monoclinic CoZr2As (P2_1/m); DFT (r2SCAN); equilibrium crystal shape (ECS) elongation 1.03; flatness of the Wulff polyhedron 1.024; surface area fraction of the dominant form on the equilibrium crystal shape 29 %; average surface energy of the equilibrium crystal shape 1.57 J m-2; formation energy of a 5 nm nanoparticle -0.595 eV/atom; sphericity of the equilibrium crystal shape 0.92
orthorhombic Cs2Te3 (Cmc2_1); r2SCAN+rVV10; V/N 44.6 Å³ per atom
trigonal CoBi2O6 (P321); DFT (r2SCAN) (remark: the magnetic order is undecided); site magnetic moment (max.) 0.09 μB; magnetization 0.02 T; Fermi-level spin polarization magnitude 12 %; energy advantage of parallel spin alignment over the best alternative arrangement 1 meV per magnetic atom
cubic As5Se8 (F-43m); DFT (r2SCAN); V/N 26.4 Å³ per atom
monoclinic CdAg2SiTeSe3 (Cm), V_Te⁰, Te-rich regime; r2SCAN+rVV10; ΔEf 1.79 eV
monoclinic W2ScCuO8 (C2/c); DFT (r2SCAN); theoretical density 7.35 g/cm^3; decomposition energy (negative if stable) 1 meV atom⁻¹; atomization energy per atom 6.31 eV/atom
PuGa3 (P63/mmc); DFT (r2SCAN); enthalpy of formation -0.47 eV/atom
Ti16GaSi31 (C2); DFT (r2SCAN); V/N 14.0 Å³ per atom
trigonal Ag2RbSbS4 (P3_221); DFT (r2SCAN); clamped-ion permittivity ε∞ computed with the r2SCAN functional 5.86
hexagonal LaPO4 (P6_222), (10-10)-oriented surface; band alignment in G0W0 (on r2SCAN's bands); ionisation energy of the most stable surface (G₀W₀) 9.34 eV; electron affinity χ of the lowest-energy surface from G_0W_0 0.76 eV
monoclinic Nb5ZrC5 (C2/m), As at infinite dilution; DFT (r2SCAN); ΔH_sol(As on C site) 1.49 eV; ΔH_sol(As on C site) at saturation 3.26 eV; volume change per As atom substituting for C 11.6 Å^3
luzonite-type Ga3InAs4, V_As; the study of a defect in DD-RSH-CAM (with r2SCAN+rVV10's lattice and size correction); acceptor charge transition level (CTL) of the defect above EV in DD-RSH-CAM 0.86 eV; distance of the deepest anion-vacancy transition level from the closest band edge in DD-RSH-CAM 0.28 eV; DD-RSH-CAM donor ionization energy 0.28 eV
tetragonal In2Ba3O5Cl2 (I4/mmm); r2SCAN+rVV10; enthalpy of formation -2.60 eV/atom
triclinic BiAu3N20O56 (P-1); HSE06+D3; enthalpy of formation -0.18 eV/atom
BiGaO3 (Pcca); DFT (r2SCAN); theoretical density 7.80 g/cm^3; decomposition energy (negative if stable) 16 meV atom⁻¹; atomization energy per atom 4.41 eV/atom
tetragonal Ga8Ge (I4/mmm); DFT (r2SCAN); theoretical density 6.45 g/cm^3; decomposition energy (negative if stable) 180 meV atom⁻¹; atomization energy per atom 2.77 eV/atom; density of states at the Fermi energy 0.32 per eV per atom